compound & symmetry & system & functional & remark & result \\
\hline
InO$_{8}$P$_{2}$Ta & C2/m & - & SevenNet-0 (machine-learned potential) & without LO-TO splitting & top optical phonon 1185 cm⁻¹ \\
Sr$_3$AsClBr$_2$ & P4/mmm, #123 & +1% biaxial strain parallel to (001) & HSE06 hybrid DFT & - & mean electron mass 0.41 electron masses \\